DFT results

We ran r²SCAN on r²SCAN+rVV10 geometries on an F atom (bonded to H, and to Hf of the surface; donating an H bond to O) of intact adsorbed HF on hydroxylated m-HfO2(001) at a bridging OH coverage of 7.6 nm⁻² (coverage 0.95 per nm²) (remark: at best metastable, as a reacted form is lower) and found that its F Bader charge (ground state) is -0.80 e, its Bader charge on core-ionised F, counting the hole's positive charge is -0.02 e and its increase in the adsorbate's Bader electron population with the core hole (an overestimate of the charge transfer) is 0.20.
We ran r²SCAN on r²SCAN+rVV10 geometries on a surface F atom (bonded to Si, and to Zr of the adsorbate; 0.3 Å above the adsorbate-free surface's top heavy atom) beside intact adsorbed ZrCp(NMe2)3 on Si(100)-(2×1), with one F on each dimer atom (coverage 0.85 per nm²) (remark: at best metastable, as a reacted form is lower) and found that its F Bader charge (ground state) is -0.86 e and its Bader charge on core-ionised F, counting the hole's positive charge is -0.09 e.
When an F atom (in C4F3; bonded to C; F-C 1.33 Å) of reacted hexafluorobutadiene (split into 3 × F (on La) and C4F3 (on La and O)) on bare hexagonal La2O3(0001) surface (coverage 0.83 per nm²) is calculated with r²SCAN on r²SCAN+rVV10 geometries (remark: other products may be lower; a little less sure, as it converged slowly), the Bader charge on core-ionised F, counting the hole's positive charge is 0.06 e and the increase in the adsorbate's Bader electron population with the core hole (an overestimate of the charge transfer) is 0.30.
We ran r²SCAN on r²SCAN+rVV10 geometries on an F atom (bonded to 2 Al of the surface; F-surface Al 1.90 to 1.91 Å) of reacted F2 (split into 2 × F (on Al)) on amorphous Al2O3 with 7.2 F per nm² (coverage 0.90 per nm²) (remark: one small patch, and a learned potential made the glass; the surface is metastable, as it has a lower form; other products may be lower) and found that its F Bader charge (ground state) is -0.88 e, its Bader charge on core-ionised F, counting the hole's positive charge is -0.05 e and its increase in the adsorbate's Bader electron population with the core hole (an overestimate of the charge transfer) is 0.18.
When an F atom (in F5W; bonded to W; accepting 2 H bonds from O; one of 5 alike) of reacted WF6 (split into F5OW (with O from the slab, with no bond to the surface) and F (on Mg)) on (111) facet of MgO, hydroxylated to 13.1 bridging OH per nm² (coverage 1.09 per nm²) is calculated with r²SCAN on r²SCAN+rVV10 geometries (remark: other products may be lower), the F Bader charge (ground state) is -0.68 e, the Bader charge on core-ionised F, counting the hole's positive charge is 0.01 e, the increase in the adsorbate's Bader electron population with the core hole (an overestimate of the charge transfer) is 0.15 and the range of initial-state F 1s core-level shifts among like atoms (max − min) is 0.42 eV.
When an F atom (bonded to Cl, and to Zr of the surface; one of 2 alike) of intact adsorbed ClF3 on clean monoclinic ZrO2(-111) surface (coverage 0.75 per nm²) is calculated with r²SCAN on r²SCAN+rVV10 geometries (remark: at best metastable, as a reacted form is lower), the F Bader charge (ground state) is -0.55 e and the range of initial-state F 1s core-level shifts among like atoms (max − min) is 0.31 eV.